DFT results

Formula  Space group  Functional  Volume [Å³/atom]
rhombohedral Ga<sub>7</sub>Sb<sub>6</sub>As  No. 160  PET-OMAD-S (machine-learned potential)  28
CuPt-ordered GaP<sub>0.5</sub>As<sub>0.5</sub>  No. 160  GFN1-xTB (tight binding)  23